PbCd<sub>2</sub>SnSe<sub>4</sub> (#47)
functional: LDA
cell volume per atom: 24.3 A^3/atom